- Mg_4/1T-PtSe2 (monolayer), unreacted on the surface: rev-vdW-DF2 (remark: the same calculation in r2SCAN+rVV10 missed its lab check; rests on an intact structure that is metastable against reacting with the surface; the flat form isn't level) energy of the heaped or upright form relative to the flat-lying form 0.01 eV
- 3-atom Sb cluster on the β-Si3N4(10-10) surface terminated by 4.5 NH2 and 4.5 NH per nm², unreacted on the surface: rev-vdW-DF2 (remark: the same calculation in r2SCAN+rVV10 missed its lab check) energy of the heaped or upright form relative to the flat-lying form -0.05 eV
- 3-atom Bi cluster on a free-standing MoS2 monolayer with 1/16 of the top-layer S atoms removed, unreacted on the surface: rev-vdW-DF2 (remark: the same calculation in r2SCAN+rVV10 missed its lab check; the flat form isn't level) energy of the heaped or upright form relative to the flat-lying form -0.24 eV
- a 6-atom Zn cluster on bare TiC(100), unreacted with the surface: GGA-PBEsol (remark: the same calculation in r2SCAN+rVV10 missed its lab check; a larger cell may hold a lower, longer shape) energy of the heaped or upright form relative to the flat-lying form 0.04 eV